Calculated properties

r2SCAN predicts that a Zn atom (bonded to 4 O; 3.50 Å from the defect) at an O vacancy holding one H (charge +1; as H on metal; the missing O was bonded to 4 Zn; nearest metals Zn at 1.9 Å, Zn at 2.0 Å, Zn at 2.0 Å, Zn at 3.0 Å and Zn at 3.5 Å) in amorphous In-Zn oxide (In:Zn = 1:3) (remark: not checked against measurements; a learned potential made the glass; without the cell's charged background, about 0.2 eV higher per unit of positive charge; with the core hole its sign may differ) has an initial-state Zn 1s core-level binding energy shift relative to the Zn average in the defect-free film of 0.04 eV and a Zn 1s BE shift (initial state only, same atom, defective minus pristine) of 0.17 eV.

r2SCAN predicts that a Zn atom (bonded to 4 O; 3.49 Å from the defect) at interstitial H (charge -1; as a hydroxyl; nearest metals Zn at 2.5 Å, Zn at 2.7 Å, In at 2.7 Å, In at 3.0 Å and In at 3.0 Å) in a-In-Zn-O (cation ratio In:Zn = 2:1) (remark: not checked against measurements; a learned potential made the glass; the structure isn't a minimum in HSE06; it may ionize in a larger cell; metals trap two of the electrons, and in HSE06 such forms are almost never as stable as charge +1; includes a lasting rearrangement of the glass; without the cell's charged background, about 0.2 eV higher per unit of positive charge; with the core hole its sign may differ) has an initial-state Zn 1s core-level binding energy shift relative to the Zn average in the defect-free film of 0.38 eV and a Zn 1s BE shift (initial state only, same atom, defective minus pristine) of 0.41 eV.

r2SCAN predicts that a Zn atom (bonded to 4 O; 3.03 Å from the defect) at interstitial H (charge -1; as H on metal; nearest metals Zn at 1.5 Å, Zn at 2.0 Å, Zn at 2.7 Å, Zn at 2.8 Å and Zn at 3.0 Å) in a-Ga-Zn-O (cation ratio Ga:Zn = 1:5) (remark: not checked against measurements; a learned potential made the glass; usually not the lowest form at this charge; without the cell's charged background, about 0.2 eV higher per unit of positive charge; with the core hole its sign may differ) has an initial-state Zn 1s core-level binding energy shift relative to the Zn average in the defect-free film of 0.00 eV and a Zn 1s BE shift (initial state only, same atom, defective minus pristine) of 0.09 eV.

r2SCAN predicts that a Zn atom (bonded to 4 O; 3.83 Å from the defect) at interstitial H (charge +1; as a hydroxyl; nearest metals Ga at 2.4 Å, Zn at 2.6 Å, Ga at 2.7 Å, Zn at 2.9 Å and Ga at 3.1 Å) in a-Ga-Zn-O (cation ratio Ga:Zn = 1:1) (remark: not checked against measurements; a learned potential made the glass; without the cell's charged background, about 0.2 eV higher per unit of positive charge; with the core hole its sign may differ) has an initial-state Zn 1s core-level binding energy shift relative to the Zn average in the defect-free film of 0.01 eV and a Zn 1s BE shift (initial state only, same atom, defective minus pristine) of 0.12 eV.

r2SCAN predicts that a Zn atom (neighbours O at 1.85 and 1.94 Å; H at 1.58 Å; nearest metal Zn at 2.88 Å; 1.58 Å from the defect) at an O vacancy with one H 2.0 Å away (charge -1; as H on metal; the missing O was bonded to 1 In and 3 Zn; the metals nearest to the vacant site are In at 1.6 Å, Zn at 1.9 Å, Zn at 2.1 Å, Zn at 2.6 Å and Zn at 3.3 Å) in a-In-Zn-O (cation ratio In:Zn = 1:1) (remark: not checked against measurements; a learned potential made the glass; it may ionize in a larger cell; metals trap two of the electrons, and in HSE06 such forms are almost never as stable as charge +1; without the cell's charged background, about 0.2 eV higher per unit of positive charge; with the core hole its sign may differ) has an initial-state Zn 1s core-level binding energy shift relative to the Zn average in the defect-free film of 1.11 eV and a Zn 1s BE shift (initial state only, same atom, defective minus pristine) of 0.96 eV.

r2SCAN gives a Zn atom (bonded to 4 O; to 5 O without the defect; 2.16 Å from the defect) at an O vacancy (charge 0; the missing O was bonded to 1 Ga and 3 Zn; nearest metals Zn at 1.5 Å, Ga at 1.7 Å, Zn at 2.2 Å, Zn at 2.2 Å and Zn at 3.3 Å) in amorphous Ga-Zn oxide (Ga:Zn = 1:2) (remark: not checked against measurements; a learned potential made the glass; with the core hole its sign may differ) an initial-state Zn 1s core-level binding energy shift relative to the Zn average in the defect-free film of 0.39 eV and a Zn 1s BE shift (initial state only, same atom, defective minus pristine) of 0.42 eV.

r2SCAN predicts that a Zn atom (bonded to 4 O; 3.89 Å from the defect) at interstitial H (charge -1; as H on metal; nearest metals Zn at 1.7 Å, Ga at 1.9 Å, Zn at 2.4 Å, Ga at 2.5 Å and In at 3.4 Å) in amorphous 1:2:1 indium-gallium-zinc oxide (remark: not checked against measurements; a learned potential made the glass; usually not the lowest form at this charge; without the cell's charged background, about 0.2 eV higher per unit of positive charge; with the core hole its sign may differ) has an initial-state Zn 1s core-level binding energy shift relative to the Zn average in the defect-free film of -0.07 eV and a Zn 1s BE shift (initial state only, same atom, defective minus pristine) of -0.29 eV.

r2SCAN gives a Zn atom (neighbours O at 1.91, 1.99 and 2.06 Å; H at 1.63 Å; nearest metal Zn at 2.71 Å; 1.63 Å from the defect) at an O vacancy holding one H (charge -1; as H on metal; the missing O was bonded to 3 In and 1 Zn; nearest metals Zn at 2.1 Å, In at 2.3 Å, In at 2.5 Å, In at 2.5 Å and In at 2.8 Å) in amorphous InGaZnO4 with a low mass density of 5.53 g cm⁻³ (remark: not checked against measurements; a learned potential made the glass; it may ionize in a larger cell; metals trap two of the electrons, and in HSE06 such forms are almost never as stable as charge +1; without the cell's charged background, about 0.2 eV higher per unit of positive charge; with the core hole its sign may differ) an initial-state Zn 1s core-level binding energy shift relative to the Zn average in the defect-free film of 0.63 eV and a Zn 1s BE shift (initial state only, same atom, defective minus pristine) of 0.10 eV.

r2SCAN predicts that a Zn atom (bonded to 4 O; 2.67 Å from the defect) at interstitial H (charge -1; as H on metal; nearest metals Zn at 1.8 Å, Zn at 1.8 Å, Zn at 2.5 Å, Zn at 2.7 Å and In at 3.0 Å) in amorphous 1:1:2 indium-gallium-zinc oxide (remark: not checked against measurements; a learned potential made the glass; usually not the lowest form at this charge; without the cell's charged background, about 0.2 eV higher per unit of positive charge; with the core hole its sign may differ) has an initial-state Zn 1s core-level binding energy shift relative to the Zn average in the defect-free film of 0.30 eV and a Zn 1s BE shift (initial state only, same atom, defective minus pristine) of -0.11 eV.

r2SCAN gives a Zn atom (bonded to 5 O; 3.97 Å from the defect) at interstitial H (charge +1; as a hydroxyl; nearest metals Zn at 2.3 Å, Zn at 2.3 Å, In at 2.5 Å, In at 2.6 Å and In at 2.7 Å) in a-In-Zn-O (cation ratio In:Zn = 5:1) (remark: not checked against measurements; a learned potential made the glass; without the cell's charged background, about 0.2 eV higher per unit of positive charge; with the core hole its sign may differ) an initial-state Zn 1s core-level binding energy shift relative to the Zn average in the defect-free film of -0.15 eV and a Zn 1s BE shift (initial state only, same atom, defective minus pristine) of 0.08 eV.

r2SCAN predicts that a Zn atom (bonded to 4 O; 3.59 Å from the defect) at an O vacancy with one H 4.4 Å away (charge -1; as H on metal; the missing O was bonded to 3 In; the metals nearest to the vacant site are In at 1.5 Å, In at 2.2 Å, Ga at 2.5 Å, In at 2.7 Å and In at 3.5 Å) in amorphous In-Ga-Zn oxide (In:Ga:Zn = 3:1:2) (remark: not checked against measurements; a learned potential made the glass; it may ionize in a larger cell; metals trap two of the electrons, and in HSE06 such forms are almost never as stable as charge +1; includes a lasting rearrangement of the glass; without the cell's charged background, about 0.2 eV higher per unit of positive charge; with the core hole its sign may differ) has an initial-state Zn 1s core-level binding energy shift relative to the Zn average in the defect-free film of -0.11 eV and a Zn 1s BE shift (initial state only, same atom, defective minus pristine) of 0.05 eV.

r2SCAN gives a Zn atom (bonded to 5 O; 3.65 Å from the defect) at interstitial H (charge -1; as H on metal; nearest metals Zn at 1.7 Å, Zn at 1.9 Å, Zn at 2.5 Å, Zn at 2.8 Å and Zn at 3.1 Å) in amorphous 2:1:3 indium-gallium-zinc oxide (remark: not checked against measurements; a learned potential made the glass; usually not the lowest form at this charge; includes a lasting rearrangement of the glass; without the cell's charged background, about 0.2 eV higher per unit of positive charge; with the core hole its sign may differ) an initial-state Zn 1s core-level binding energy shift relative to the Zn average in the defect-free film of 0.27 eV and a Zn 1s BE shift (initial state only, same atom, defective minus pristine) of -0.14 eV.

r2SCAN gives a Zn atom (bonded to 4 O; 3.20 Å from the defect) at an O vacancy with one H 2.3 Å away (charge -1; as H on metal; the missing O was bonded to 1 Ga and 3 Zn; the metals nearest to the vacant site are Ga at 1.5 Å, Zn at 1.7 Å, Zn at 1.7 Å, Zn at 2.6 Å and In at 3.4 Å) in amorphous In-Ga-Zn oxide (In:Ga:Zn = 1:3:6) (remark: not checked against measurements; a learned potential made the glass; metals trap two of the electrons, and in HSE06 such forms are almost never as stable as charge +1; without the cell's charged background, about 0.2 eV higher per unit of positive charge; with the core hole its sign may differ) an initial-state Zn 1s core-level binding energy shift relative to the Zn average in the defect-free film of -0.29 eV and a Zn 1s BE shift (initial state only, same atom, defective minus pristine) of -0.06 eV.

r2SCAN gives a Zn atom (bonded to 4 O; 3.52 Å from the defect) at an O vacancy with one H 2.2 Å away (charge -1; as H on metal; the missing O was bonded to 2 In and 2 Ga; the metals nearest to the vacant site are In at 1.5 Å, Zn at 1.7 Å, In at 2.3 Å, Ga at 2.8 Å and Ga at 3.7 Å) in amorphous In-Ga-Zn oxide (In:Ga:Zn = 4:2:3) (remark: not checked against measurements; a learned potential made the glass; metals trap two of the electrons, and in HSE06 such forms are almost never as stable as charge +1; without the cell's charged background, about 0.2 eV higher per unit of positive charge; with the core hole its sign may differ) an initial-state Zn 1s core-level binding energy shift relative to the Zn average in the defect-free film of 0.41 eV and a Zn 1s BE shift (initial state only, same atom, defective minus pristine) of 0.07 eV.

r2SCAN gives a Zn atom (bonded to 5 O; to 4 O without the defect; 3.82 Å from the defect) at an O vacancy (charge 0; the missing O was bonded to 3 Ga; nearest metals Ga at 1.6 Å, Ga at 2.5 Å, Zn at 2.6 Å, Ga at 2.6 Å and Ga at 3.3 Å) in amorphous 1:3:2 indium-gallium-zinc oxide (remark: not checked against measurements; a learned potential made the glass; with the core hole its sign may differ) an initial-state Zn 1s core-level binding energy shift relative to the Zn average in the defect-free film of 0.10 eV and a Zn 1s BE shift (initial state only, same atom, defective minus pristine) of -0.16 eV.

r2SCAN predicts that a Zn atom (bonded to 4 O; 3.08 Å from the defect) at interstitial H (charge +1; as a hydroxyl; nearest metals In at 2.6 Å, Zn at 2.7 Å, In at 2.8 Å, In at 2.8 Å and Ga at 2.9 Å) in amorphous 5:1:6 indium-gallium-zinc oxide (remark: not checked against measurements; a learned potential made the glass; without the cell's charged background, about 0.2 eV higher per unit of positive charge; with the core hole its sign may differ) has an initial-state Zn 1s core-level binding energy shift relative to the Zn average in the defect-free film of -0.18 eV and a Zn 1s BE shift (initial state only, same atom, defective minus pristine) of -0.09 eV.

r2SCAN predicts that a Zn atom (bonded to 4 O; 3.61 Å from the defect) at an O vacancy holding two H (charge +2; as one H on metal and a hydroxyl; the missing O was bonded to 2 In and 2 Zn; nearest metals Zn at 1.9 Å, Zn at 1.9 Å, In at 2.6 Å, In at 2.9 Å and Zn at 3.3 Å) in a-In-Zn-O (cation ratio In:Zn = 1:5) (remark: not checked against measurements; a learned potential made the glass; without the cell's charged background, about 0.2 eV higher per unit of positive charge; with the core hole its sign may differ) has an initial-state Zn 1s core-level binding energy shift relative to the Zn average in the defect-free film of 0.23 eV and a Zn 1s BE shift (initial state only, same atom, defective minus pristine) of 0.04 eV.

r2SCAN predicts that a Zn atom (bonded to 4 O; 3.31 Å from the defect) at an O vacancy with one H 2.9 Å away (charge -1; as H on metal; the missing O was bonded to 1 In and 3 Zn; the metals nearest to the vacant site are Zn at 1.5 Å, Zn at 1.6 Å, Zn at 1.9 Å, In at 2.7 Å and In at 2.9 Å) in a-In-Zn-O (cation ratio In:Zn = 1:2) (remark: not checked against measurements; a learned potential made the glass; metals trap two of the electrons, and in HSE06 such forms are almost never as stable as charge +1; without the cell's charged background, about 0.2 eV higher per unit of positive charge; with the core hole its sign may differ) has an initial-state Zn 1s core-level binding energy shift relative to the Zn average in the defect-free film of -0.02 eV and a Zn 1s BE shift (initial state only, same atom, defective minus pristine) of 0.17 eV.

r2SCAN predicts that a Zn atom (bonded to 4 O; 3.48 Å from the defect) at interstitial H (charge -1; as H on metal; nearest metals Zn at 1.6 Å, In at 1.9 Å, Ga at 3.4 Å, Zn at 3.5 Å and Zn at 3.5 Å) in amorphous In-Ga-Zn oxide (In:Ga:Zn = 2:1:2) (remark: not checked against measurements; a learned potential made the glass; usually not the lowest form at this charge; without the cell's charged background, about 0.2 eV higher per unit of positive charge; with the core hole its sign may differ) has an initial-state Zn 1s core-level binding energy shift relative to the Zn average in the defect-free film of 0.01 eV and a Zn 1s BE shift (initial state only, same atom, defective minus pristine) of 0.08 eV.

r2SCAN predicts that a Zn atom (bonded to 4 O; 3.72 Å from the defect) at an O vacancy (charge 0; the missing O was bonded to 1 Ga and 2 Zn; nearest metals Ga at 1.5 Å, Zn at 1.6 Å, Zn at 2.5 Å, Ga at 3.2 Å and Ga at 3.5 Å) in amorphous Ga-Zn oxide (Ga:Zn = 5:1) (remark: not checked against measurements; a learned potential made the glass; with the core hole its sign may differ) has an initial-state Zn 1s core-level binding energy shift relative to the Zn average in the defect-free film of -0.30 eV and a Zn 1s BE shift (initial state only, same atom, defective minus pristine) of 0.19 eV.

r2SCAN predicts that a Zn atom (bonded to 4 O; 3.44 Å from the defect) at an O vacancy (charge 0; the missing O was bonded to 3 In; nearest metals In at 1.7 Å, In at 2.1 Å, In at 2.5 Å, In at 3.1 Å and In at 3.1 Å) in amorphous 4:1:1 indium-gallium-zinc oxide (remark: not checked against measurements; a learned potential made the glass; it may ionize in a larger cell; with the core hole its sign may differ) has an initial-state Zn 1s core-level binding energy shift relative to the Zn average in the defect-free film of 0.27 eV and a Zn 1s BE shift (initial state only, same atom, defective minus pristine) of -0.02 eV.

r2SCAN predicts that a Zn atom (bonded to 4 O; 2.84 Å from the defect) at an O vacancy holding two H (charge +2; as one H on metal and a hydroxyl; the missing O was bonded to 2 In and 1 Ga; nearest metals In at 2.0 Å, In at 2.1 Å, Ga at 2.8 Å, Ga at 3.0 Å and Ga at 3.4 Å) in amorphous 3:2:1 indium-gallium-zinc oxide (remark: not checked against measurements; a learned potential made the glass; without the cell's charged background, about 0.2 eV higher per unit of positive charge; with the core hole its sign may differ) has an initial-state Zn 1s core-level binding energy shift relative to the Zn average in the defect-free film of 0.14 eV and a Zn 1s BE shift (initial state only, same atom, defective minus pristine) of -0.01 eV.

r2SCAN predicts that a Zn atom (bonded to 3 O; to 4 O without the defect; 1.57 Å from the defect) at an O vacancy with one H 3.1 Å away (charge -1; as H on metal; the missing O was bonded to 1 Ga and 2 Zn; the metals nearest to the vacant site are Zn at 1.6 Å, Ga at 1.6 Å, Zn at 2.2 Å, Zn at 2.6 Å and In at 3.3 Å) in amorphous 2:1:1 indium-gallium-zinc oxide (remark: not checked against measurements; a learned potential made the glass; the structure isn't a minimum in HSE06; it may ionize in a larger cell; metals trap two of the electrons, and in HSE06 such forms are almost never as stable as charge +1; without the cell's charged background, about 0.2 eV higher per unit of positive charge; with the core hole its sign may differ) has an initial-state Zn 1s core-level binding energy shift relative to the Zn average in the defect-free film of 0.28 eV and a Zn 1s BE shift (initial state only, same atom, defective minus pristine) of 0.74 eV.

r2SCAN predicts that a Zn atom (with a share of the trapped electrons; neighbours O at 1.98, 1.99 and 2.14 Å; nearest metal Ga at 2.44 Å; 3.31 Å from the defect) at interstitial H (charge -1; as a hydroxyl; nearest metals Ga at 2.4 Å, Zn at 2.7 Å, Ga at 2.7 Å, Ga at 3.0 Å and Zn at 3.1 Å) in a-Ga-Zn-O (cation ratio Ga:Zn = 2:1) (remark: not checked against measurements; a learned potential made the glass; metals trap two of the electrons; without the cell's charged background, about 0.2 eV higher per unit of positive charge; with the core hole its sign may differ) has an initial-state Zn 1s core-level binding energy shift relative to the Zn average in the defect-free film of 0.43 eV and a Zn 1s BE shift (initial state only, same atom, defective minus pristine) of 0.33 eV.